Relaxed structures from a DFT study of a Si vacancy near the interface of SiO2 on 4H-SiC(1-100)

They can include metastable forms and reference structures, such as a clean host or a free molecule. Learned potentials proposed many of the starting structures, and made any amorphous part.

A periodic cell (C160H8O138Si223, charge +1, net moment 1 μB), relaxed in HSE06:
529
Lattice="12.3112 10.0772 0 -12.3112 10.0772 0 -0.1149 0.7693 25.09" pbc="T T T"
Si -4.675 5.164 0.193
Si 4.537 5.275 0.193
C -4.534 7.07 0.207
C 7.777 7.068 0.232
C -7.691 7.19 0.162
C 4.623 7.187 0.179
H -9.27 10.028 0.191
H 3.05 10.019 0.19
Si -4.679 15.242 0.206
Si 4.539 15.352 0.176
Si 1.488 5.289 0.332
C 1.502 7.179 0.257
Si 1.49 15.367 0.326
C 1.5 17.257 0.258
Si -1.553 5.14 0.367
C -1.559 7.033 0.378
Si -1.555 15.219 0.374
C -1.56 17.11 0.394
Si 3.035 2.783 1.135
C -3.15 4.536 1.143
Si -9.24 7.759 1.134
Si -6.131 7.768 1.059
Si 3.069 7.755 1.146
Si 6.18 7.766 1.082
Si 3.039 12.857 1.123
C 6.087 14.65 1.058
C -6.227 14.652 1.074
Si -0.008 2.645 1.179
Si -3.116 2.691 1.247
C -0.003 4.53 1.192
C 3.043 4.674 1.203
Si -3.085 7.753 1.209
Si -0.021 7.755 1.195
Si 9.228 7.752 1.233
C -9.258 9.627 1.214
C -0.067 9.634 1.211
C 3.056 9.623 1.214
C 6.181 9.649 1.185
C 9.203 9.646 1.212
C -6.132 9.653 1.175
C -3.108 9.651 1.197
Si -0.006 12.721 1.171
Si -6.205 12.768 1.156
Si -3.117 12.771 1.245
Si 6.109 12.764 1.151
C -3.151 14.617 1.153
C 0 14.608 1.19
C 3.048 14.75 1.188
Si -0.02 17.833 1.201
C -0.067 19.71 1.22
C 1.537 2.082 2.048
Si -7.706 10.279 2.03
Si 4.604 10.275 2.035
C -7.752 12.176 2.016
C 1.542 12.158 2.035
C 4.561 12.174 2.01
C -1.559 2.073 2.094
Si -10.803 10.268 2.056
Si -4.635 10.265 2.102
Si -1.578 10.26 2.108
Si 1.51 10.264 2.051
Si 7.675 10.261 2.113
Si 10.733 10.257 2.119
C -4.668 12.162 2.085
C -1.558 12.156 2.087
C 7.643 12.157 2.086
Si -6.186 5.213 2.875
Si -3.12 5.206 2.924
Si 6.12 5.215 2.893
C -6.146 7.113 2.857
C 3.065 7.133 2.936
C 6.169 7.114 2.888
Si -3.123 15.285 2.934
Si 3.064 15.322 2.945
C 3.072 17.21 2.922
Si -0.021 5.195 2.961
Si 3.052 5.246 2.963
C -3.091 7.103 2.959
C -0.017 7.096 2.955
Si -0.016 15.272 2.956
C -3.084 17.18 2.992
C -0.013 17.173 2.966
Si 1.519 2.699 3.828
C -4.656 4.59 3.809
C -1.575 4.582 3.828
C 4.593 4.597 3.819
Si -4.633 7.733 3.816
Si -1.554 7.728 3.845
Si 1.521 7.74 3.834
Si 4.614 7.748 3.799
Si -7.687 7.75 3.777
C -10.802 9.627 3.837
C -7.705 9.638 3.81
C 1.508 9.63 3.831
C 4.604 9.636 3.817
Si -7.733 12.785 3.804
Si -4.652 12.785 3.84
Si -1.561 12.779 3.842
Si 1.528 12.775 3.812
Si 4.582 12.781 3.798
Si 7.66 12.779 3.84
C -4.657 14.674 3.823
C -1.572 14.668 3.83
C 1.529 14.665 3.836
C 4.6 14.673 3.804
Si 1.534 17.822 3.814
Si -1.563 2.695 3.85
C 1.516 4.588 3.855
Si 7.684 7.734 3.853
C -4.632 9.623 3.857
C -1.568 9.62 3.864
C 7.678 9.619 3.87
C 10.744 9.611 3.88
Si -1.542 17.806 3.867
Si -0.026 0.166 4.735
C -0.025 2.062 4.729
Si -9.25 10.26 4.698
Si -6.177 10.265 4.71
Si -3.099 10.262 4.741
Si -0.023 10.256 4.725
Si 3.056 10.254 4.703
Si 6.129 10.261 4.719
C 9.207 12.149 4.731
C -9.259 12.153 4.705
C -6.192 12.157 4.696
C -3.102 12.165 4.729
C -0.018 12.158 4.709
C 3.054 12.151 4.698
C 6.119 12.154 4.697
Si 9.208 10.255 4.75
Si -4.64 5.219 5.589
Si -1.57 5.217 5.604
Si 1.505 5.217 5.626
Si 4.592 5.225 5.592
C -7.689 7.119 5.563
C -4.63 7.113 5.593
C -1.559 7.109 5.617
C 1.515 7.113 5.617
C 4.608 7.121 5.586
Si -4.645 15.309 5.605
Si -1.571 15.299 5.601
Si 1.54 15.288 5.595
Si 4.608 15.299 5.574
C 1.554 17.179 5.599
C 7.702 7.121 5.65
C -1.532 17.185 5.676
Si -0.04 2.686 6.498
C -3.099 4.58 6.49
C -0.046 4.579 6.507
C 3.053 4.591 6.502
Si -9.214 7.742 6.458
Si -6.161 7.745 6.468
Si -3.097 7.742 6.492
Si -0.029 7.737 6.507
Si 3.062 7.736 6.489
Si 6.139 7.747 6.491
C -9.257 9.626 6.475
C -6.173 9.633 6.48
C -3.094 9.634 6.507
C -0.029 9.629 6.5
C 3.048 9.626 6.483
C 6.13 9.632 6.49
C 9.208 9.632 6.518
Si -9.266 12.779 6.471
Si -6.184 12.785 6.459
Si -3.099 12.799 6.499
Si -0.024 12.771 6.476
Si 3.054 12.772 6.463
Si 6.128 12.778 6.46
Si 9.213 12.763 6.505
C -6.187 14.671 6.473
C -3.097 14.703 6.506
C -0.02 14.682 6.475
C 3.07 14.663 6.483
C 6.129 14.666 6.465
Si 0.04 17.795 6.476
C -0.027 19.664 6.535
Si -3.068 17.841 6.57
Si -7.715 10.262 7.346
C -7.72 12.154 7.324
C 1.503 12.154 7.348
C 4.591 12.152 7.326
C -1.561 2.037 7.421
C 1.499 2.065 7.354
Si 10.731 10.197 7.439
Si -10.798 10.257 7.365
Si -4.635 10.271 7.368
Si -1.557 10.268 7.393
Si 1.508 10.255 7.373
Si 4.586 10.257 7.359
Si 7.66 10.265 7.383
C -4.643 12.167 7.351
C -1.553 12.175 7.387
C 7.661 12.154 7.359
C -6.163 7.118 8.237
Si -6.189 15.309 8.236
Si -0.006 15.269 8.237
Si 6.129 15.301 8.229
C 3.082 17.18 8.235
Si -3.103 5.225 8.264
Si -0.057 5.218 8.285
Si 3.048 5.217 8.287
C -3.102 7.12 8.267
C -0.042 7.114 8.29
C 3.057 7.113 8.276
C 6.146 7.122 8.255
Si 3.08 15.289 8.259
Si -3.076 15.375 8.286
C -2.99 17.309 8.418
Si 1.469 2.679 9.121
C -4.657 4.595 9.095
Si -7.677 7.737 9.132
Si -4.635 7.755 9.147
C -10.848 9.59 9.123
C -7.722 9.616 9.109
C -4.632 9.644 9.138
C 4.582 9.619 9.125
Si -7.724 12.781 9.073
Si -4.645 12.808 9.111
Si 1.486 12.765 9.109
Si 4.591 12.782 9.074
Si 7.655 12.784 9.124
C -4.64 14.704 9.09
C 1.504 14.678 9.123
Si 1.55 17.798 9.086
Si -1.573 2.702 9.189
C -1.59 4.596 9.212
C 1.479 4.573 9.15
C 4.606 4.594 9.168
Si -1.585 7.749 9.184
Si 1.506 7.741 9.155
Si 4.614 7.734 9.151
Si 7.659 7.775 9.183
C 10.673 9.444 9.212
C -1.558 9.643 9.171
C 1.493 9.631 9.154
C 7.65 9.648 9.156
Si -1.547 12.805 9.163
C -1.549 14.736 9.17
C 4.611 14.672 9.159
C -1.986 17.999 9.401
C -9.274 12.109 9.896
C 3.045 12.131 9.902
C -6.201 12.159 9.945
Si -9.266 10.213 9.99
Si 3.048 10.229 10.008
Si -6.186 10.275 9.98
Si -3.095 10.291 10.035
Si 6.105 10.274 10.002
C -3.107 12.186 10
C 6.098 12.154 9.959
C 9.186 12.152 10.021
C -0.041 2.05 10.089
Si -0.03 10.272 10.08
Si 9.178 10.268 10.062
C -0.017 12.185 10.088
Si -0.077 20.283 10.072
Si -4.674 5.24 10.838
Si -4.685 15.331 10.839
C 1.46 17.2 10.849
C -1.68 17.337 10.782
Si 1.468 5.23 10.914
C -7.662 7.119 10.911
C -4.644 7.141 10.927
C 1.502 7.125 10.93
C 4.646 7.119 10.934
C 7.642 7.149 10.947
Si 1.458 15.313 10.892
Si -1.62 15.403 10.947
Si 4.635 5.223 10.979
Si -1.607 5.255 11.017
C -1.614 7.153 10.989
Si 4.636 15.303 10.969
Si -9.29 12.77 11.595
Si 3.016 12.789 11.596
C 3.021 4.582 11.73
C -6.185 9.688 11.742
Si -6.254 12.762 11.7
Si 6.049 12.766 11.708
C 3.007 14.681 11.717
Si 3.081 17.785 11.721
Si -0.109 17.862 11.695
C -3.207 4.568 11.779
Si 3.09 7.701 11.774
Si -6.148 7.816 11.819
Si -0.046 7.763 11.807
Si 6.144 7.819 11.845
C -9.26 9.568 11.761
C 3.055 9.579 11.792
C -3.1 9.711 11.822
C 6.112 9.693 11.768
C 9.189 9.716 11.848
Si -3.106 12.791 11.772
Si 9.193 12.765 11.793
C -6.115 14.633 11.846
C 6.191 14.638 11.842
C -3.197 14.674 11.75
Si -0.03 2.735 11.911
C -0.06 4.636 11.916
Si -3.151 7.831 11.864
C -0.033 9.633 11.879
Si -0.037 12.848 11.896
C -0.085 14.752 11.872
Si -3.184 17.927 11.862
C -0.041 19.702 11.87
C 1.601 2.042 12.636
Si -7.736 10.279 12.626
C -7.809 12.167 12.569
C -4.711 12.217 12.612
C 1.589 12.152 12.634
C 4.489 12.193 12.582
C 7.582 12.212 12.634
C -1.591 2.087 12.709
Si -10.759 10.214 12.672
Si 1.551 10.239 12.686
Si -4.673 10.348 12.652
Si 4.566 10.3 12.653
Si 7.62 10.349 12.68
C -1.589 12.183 12.693
Si -1.563 10.307 12.782
Si 10.739 10.294 12.792
O -3.636 4.955 13.129
O -3.615 15.038 13.111
O 3.263 6.92 13.22
O 3.209 17.029 13.175
O -0.246 17.166 13.173
O -0.092 7.091 13.3
Si 2.973 5.33 13.436
O -5.945 7.521 13.446
Si 2.931 15.439 13.416
O 6.361 7.521 13.47
O -3.361 7.586 13.492
Si -5.154 14.537 13.504
Si 7.135 14.538 13.507
O -3.364 17.658 13.492
Si 0.066 5.496 13.61
Si 0.004 15.601 13.56
H -1.648 2.481 13.733
H -1.649 12.574 13.717
O 2.107 2.521 13.913
O 2.086 12.643 13.911
O -4.99 12.926 13.853
O 7.293 12.93 13.867
H -7.71 9.816 14.026
H 4.605 9.856 14.059
Si -8.564 12.852 14.106
Si 3.725 12.892 14.11
O 1.493 15.393 14.132
O 1.549 5.24 14.176
O -10.581 9.701 14.196
O -4.721 9.745 14.165
O 1.719 9.742 14.217
O 7.588 9.739 14.191
O 3.989 4.398 14.302
Si -4.673 8.12 14.321
Si 7.64 8.113 14.337
O 3.937 14.521 14.304
O 10.816 9.834 14.36
O -1.504 9.853 14.355
O -5.725 5.134 14.828
O -0.93 5.081 14.807
O -5.666 15.209 14.841
O -0.961 15.178 14.779
O -8.134 12.16 15.47
O 4.165 12.199 15.47
Si 1.767 19.075 15.65
O 2.779 7.756 15.738
Si 1.752 9.018 15.661
O 2.801 17.818 15.733
O -4.674 7.847 15.911
O 7.657 7.838 15.927
O 0.224 8.547 15.943
Si -1.139 9.43 15.884
O 0.238 18.6 15.93
Si -1.12 19.496 15.887
Si -0.989 14.767 16.348
Si -0.964 4.681 16.376
O 5.062 6.417 16.432
O -1.296 13.181 16.434
Si 6.105 15.246 16.367
Si -6.21 15.25 16.362
O -1.283 3.098 16.463
O -7.228 6.422 16.474
O -2.368 8.687 16.589
O -2.35 18.767 16.605
O -10.024 10.096 16.731
O 2.279 10.108 16.747
Si -8.323 7.535 16.833
Si 3.982 7.539 16.819
O -0.813 10.709 16.793
O 11.536 10.699 16.785
Si -8.112 12.919 16.902
Si 4.187 12.935 16.912
O -6.823 13.864 16.922
O 5.479 13.877 16.95
O 2.963 3.861 17.099
O 0.464 4.928 17.134
O -2.162 5.456 17.111
O -7.686 9.032 17.083
O 4.622 9.037 17.068
O 2.948 13.953 17.104
O 0.44 15.016 17.108
O -2.2 15.524 17.081
O -4.857 5.253 17.195
Si -3.816 8.364 17.228
Si 8.511 8.363 17.241
O -4.903 15.366 17.251
Si -0.601 2.034 17.472
Si -0.623 12.127 17.46
O 0.946 2.427 17.715
Si -8.72 10.155 17.706
Si 3.595 10.158 17.706
O 0.926 12.518 17.695
Si 1.542 3.928 17.842
Si 1.517 14.02 17.828
O -8.125 11.65 17.91
O 4.181 11.657 17.908
Si -3.514 5.533 17.995
O -4.534 9.646 17.964
O 7.785 9.644 17.972
Si -3.526 15.615 18.003
O 3.268 7.121 18.214
O 3.249 17.2 18.218
O -3.658 7.141 18.314
O -3.633 17.223 18.332
O -1.263 2.13 18.932
O -1.277 12.239 18.923
O -3.455 4.373 19.142
O -3.452 14.45 19.145
O -9.122 9.611 19.178
O 3.21 9.609 19.18
O 1.815 4.334 19.379
O 1.781 14.428 19.366
Si -4.302 10.212 19.502
Si 8.01 10.212 19.51
Si -8.981 8.036 19.556
Si 3.342 8.032 19.553
O -2.734 9.794 19.639
O 9.577 9.798 19.655
O -4.432 11.872 19.785
O 7.879 11.872 19.788
O -7.506 7.788 20.154
O 4.811 7.78 20.163
Si -3.768 13.338 20.314
Si 8.545 13.338 20.312
O -0.613 8.181 20.368
O -0.619 18.263 20.375
Si -1.034 2.177 20.534
O 2.083 7.642 20.457
O -5.309 9.324 20.468
O 7.001 9.324 20.475
Si -1.039 12.26 20.525
O 2.078 17.719 20.468
Si -1.643 9.392 20.756
Si -1.647 19.471 20.774
Si 1.21 4.351 20.876
Si 1.197 14.434 20.871
O 0.192 3.104 21.016
O -0.788 10.744 21.044
O 0.186 13.183 21.015
O -2.411 2.817 21.081
O 0.41 5.757 21.057
Si 0.621 7.364 21.073
Si -6.21 8.079 21.068
Si 6.105 8.077 21.077
O 11.519 10.743 21.071
O -2.415 12.889 21.086
O 0.396 15.838 21.064
Si 0.613 17.444 21.079
O -5.386 6.689 21.251
O 6.932 6.689 21.26
O -4.532 14.272 21.441
O 7.776 14.272 21.434
O 2.427 14.236 21.944
O 2.433 4.152 21.957
O -2.625 8.985 21.965
O 9.681 8.983 21.981
Si -4.517 5.657 22.165
Si -4.516 15.733 22.176
O -3.078 6.435 22.357
O -3.078 16.512 22.376
O -6.824 8.36 22.53
O 5.493 8.353 22.542
O 0.643 7.9 22.585
O 0.633 17.981 22.591
Si -2.931 7.894 23.08
O -9.371 8.98 23.145
Si -2.935 17.971 23.098
O 2.947 8.972 23.151
Si 2.744 4.509 23.505
Si 2.743 14.588 23.492
Si -7.83 8.938 23.625
Si 4.486 8.93 23.637
O -4.993 5.473 23.719
Si 1.416 8.79 23.663
O -11.54 10.303 23.716
O 0.772 10.299 23.708
O -4.996 15.552 23.731
Si 1.412 18.872 23.665
O 4.094 5.418 23.776
O -7.337 10.499 23.762
O 4.977 10.492 23.77
O 4.093 15.497 23.76
O 1.461 5.419 23.927
O -4.3 8.241 23.928
O -1.811 10.945 23.916
O 10.499 10.938 23.927
O -4.656 10.981 23.883
O 7.658 10.969 23.893
O 1.461 15.498 23.92
H -1.617 5.493 24.047
O 8.013 8.242 23.954
O -1.657 8.109 24.064
H -1.622 15.574 24.053
O -1.66 18.189 24.082
Si -0.325 1.034 24.592
O 2.86 3.264 24.582
Si -0.323 11.11 24.583
Si -6.13 11.198 24.573
Si 6.184 11.189 24.581
Si -3.234 11.285 24.622
Si 9.078 11.276 24.633
O 2.864 13.343 24.569
O -0.09 2.649 24.795
O -0.088 12.727 24.786
O -6.342 12.804 24.769
O 5.974 12.796 24.768
O -3.222 12.904 24.837
O 9.09 12.895 24.842
